Within r²SCAN, WMo<sub>3</sub>N<sub>4</sub> (P6<sub>3</sub>mc, hexagonal) (ε<sub>biax</sub> = -1% in the (0001) plane) is found to have a cell parameter a of 5.670 Å, a lattice parameter c of 5.701 Å, a density ρ of 11.04 g/cc, a ⟨d<sub>NN</sub>⟩ of 2.137 Å, a smallest first-neighbour distance of molybdenum of 2.162 Å and a longest center-to-vertex distance in the Mo coordination polyhedron of 2.203 Å.